r2SCAN+rVV10 predicts that a free-standing (-111) slab of monoclinic (P21/c) Hf0.5Zr0.5O2 with 6 cation layers (Hf and Zr in alternate planes, bare, doped with 1 Ce for Hf per 44 Å² cell, dopants in the second cation layer) (remark: not checked against measurements) has a doping energy per Ce atom, fluorite CeO2 source and m-HfO2 sink of 0.880 eV per Ce and a vacuum-level offset of the doped film minus that of the undoped film (dopant-side face relative to the opposite face) of -0.04 eV.